According to PBEsol, the strontium barium fluoride SrBaF4 (space group P4/mmm) has a Hill shear modulus of 29.25 GPa, an E_VRH of 76.51 GPa, a single-crystal elastic constant C11 of 103.0 GPa, a single-crystal elastic constant C12 of 46.57 GPa and a single-crystal elastic constant C13 of 46.34 GPa.
According to SevenNet-l3i5 (machine-learned potential), the rhenium molybdenum oxide ReMoO6 (space group P4mm) (on the lattice of WMoO6) has a Hill shear modulus of 60.56 GPa, an E_VRH of 147.2 GPa, a single-crystal elastic constant C11 of 272.4 GPa, a single-crystal elastic constant C12 of 168.8 GPa, a single-crystal elastic constant C13 of 46.26 GPa and a single-crystal elastic constant C33 of 48.25 GPa.